* CdSiN2 (I-42d), at a pressure of 10 GPa: r2SCAN volume strain εV -4.624 %
* Al4NP2As (Pmm2), uniaxially strained by -0.5% along [001]: PBEsol E(ε) − E(0) 0.100 meV per atom, uniaxial stress σ (positive in tension) -0.343 GPa
* Sc6SiGe2Se3 (C2/m): PBEsol longitudinal acoustic velocity (polycrystalline average) 5.491 km s⁻¹, transverse acoustic velocity vT in polycrystalline form 3.084 km s⁻¹, Debye temperature ΘD from the average sound velocity 376.6 K
* LuPd2Sn (Fm-3m), +2.25% shear strain between [001] and [110]: HSE06 lowest Γ-point phonon frequency excluding acoustic modes (imaginary reported as negative) 64.58 cm^-1
* hawleyite (CdS), uniaxially strained by -1.5% along [111]: Stillinger-Weber (force field) E(ε) − E(0) 1.959 meV per atom, uniaxial stress σ (positive in tension) -1.684 GPa
* SrLaNi2Sb2 (P-3m1): HSE06 near-Fermi-level density of states (DOS, window half-width ≈ 0.2 eV) 0.270 states/eV per atom, Voigt–Reuss–Hill shear modulus 31.02 GPa, aggregate Young's modulus Y (VRH) 81.25 GPa, single-crystal elastic constant C11 127.5 GPa, single-crystal elastic constant C12 81.44 GPa, single-crystal elastic constant C13 36.65 GPa
* Zr2AgAl (I4/mmm): PET-MAD-S 1.6 (machine-learned potential) compression modulus 104 GPa
* PtPdTiZrSi2 (I212121): PBEsol compression modulus 163 GPa
* gamma-InSe (R3m): rVV10 volume per atom 31 Å^3/atom
* PtTiY (P4/nmm): PBEsol+DMFT largest screened d-shell local moment in the paramagnetic phase 0.145 μ_B, maximum short-time (τ = 0) d-shell moment 1.618 μ_B, quasiparticle mass enhancement 1.075
* Nb2VMn (Fm-3m): HSEsol calculated energy band gap 0.0 eV
* Y2GeCl2 (C2/m): HSE06+D3(BJ) calculated energy band gap 0.4 eV
* Sn2PbSrO6 (R3), uniaxially strained by +1.6% along [0001]: r2SCAN (remark: without LO-TO splitting) highest optical phonon frequency at Γ 611 cm^-1
* ordered Sn0.125Ge0.75Si0.125 (I-4), +1% isotropic strain within the (001) plane: HSE06 calculated energy band gap 0.6 eV
* Pt2PdTeS4Se (P1): SOGGA (remark: doubtful: it includes the strain energy of another functional's geometry) energy of mixing ΔE_mix (reference states: Pt3TeS4Se and Pd3TeS4Se, both in space group R3) 5.708 meV per atom
* AgSnSb (F-43m): r2SCAN lattice parameter a 6.809 angstrom, density 7.331 g/cm³, nearest-neighbor distance averaged over all atoms 2.948 angstrom
* Ti3Zr3SiAs2 (P-62m): MS-PBEl (remark: doubtful: it includes the strain energy of another functional's geometry) ΔHf -1.0 eV atom⁻¹
* Pd3Ti2 (C2/m): HSE06 (remark: doubtful: it relaxed to a cell whose proportions differ from the given one's by over 8%) near-Fermi-level density of states (DOS, window half-width ≈ 0.2 eV) 0.461 states/eV per atom
* Nb4B2SnTe (P-6m2), -2.4% uniaxial strain along [11-20]: r2SCAN near-Fermi-level density of states (DOS, window half-width ≈ 0.2 eV) 0.407 states/eV per atom, E(ε) − E(0) 5.878 meV per atom, uniaxial stress σ (positive in tension) -4.806 GPa
* Sr2PtAl (R3m), -1% uniaxial strain along [11-20]: r2SCAN strain averaged over the two transverse directions 0.439 %
* Ti3TaSi2Ge2 (Pmmm): MACE-MPA-0 (machine-learned potential) compression modulus 140 GPa
* Ba2NiCd (R3m): HSE06 (remark: without LO-TO splitting) highest optical phonon frequency at Γ 136 cm^-1
* MgZn2Hg3S5Se (Cm): PET-OMAD-S (machine-learned potential) compression modulus 62 GPa
* Nb2WTaC4 (Pmm2): r2SCAN near-Fermi-level density of states (DOS, window half-width ≈ 0.2 eV) 0.596 states/eV per atom
* Ag3ScCa2 (P4/mmm): WC near-Fermi-level density of states (DOS, window half-width ≈ 0.2 eV) 0.751 states/eV per atom
* CuWNi2 (P4/mmm): SCAN volume per atom 12 Å^3/atom
* Ag2PdNiO4 (P2/m), +1% isotropic strain within the (001) plane: r2SCAN (remark: without LO-TO splitting) highest optical phonon frequency at Γ 631 cm^-1
* Li3RuLa2 (R-3m): PBEsol (remark: doubtful: the cell is unstable against strain in DFT) single-crystal elastic constant C11 60.83 GPa, single-crystal elastic constant C12 73.21 GPa, single-crystal elastic constant C13 22.71 GPa, single-crystal elastic constant C33 67.70 GPa, single-crystal elastic constant C44 22.10 GPa
* Na3As (P63/mmc): LDA (VWN) (remark: doubtful: the gap is so narrow that the bands may be crossed or inverted) calculated direct band gap 0.065 eV
* Al4CuTi (Amm2): SevenNet-l3i5 (machine-learned potential) (remark: without LO-TO splitting) highest optical phonon frequency at Γ 331 cm^-1
* ordered CdTe0.25Se0.75 (P-43m): OFR2 volume per atom 30 Å^3/atom
* Al2TaHf (Cmmm): SevenNet-0 (machine-learned potential) (remark: doubtful: it relaxed to a cell whose proportions differ from the given one's by over 8%) lowest Γ-point phonon frequency excluding acoustic modes (imaginary reported as negative) 61.32 cm^-1